Task: estimate the HLE17 result for Pb₂ZnMgBr₈ (C2/m, No. 12) (uniaxial [010] strain of -4.5%).
Answer: calculated E_g (direct) 3.493 eV

Task: estimate the r2SCAN+D3(BJ) result for In₃Te₄ (R3̄m, No. 166).
Answer: calculated E_g 0.00 eV

Task: estimate the DFT-PBEsol result for Rb3K3OSe2 (Fmm2) (remark: without LO-TO splitting).
Answer: highest-frequency Γ mode without LO–TO splitting 344 cm^-1

Task: estimate the OFR2 result for SnCaSr (F4̄3m, No. 216) (remark: doubtful).
Answer: harmonic average of the effective mass of holes over crystal directions 0.557 m0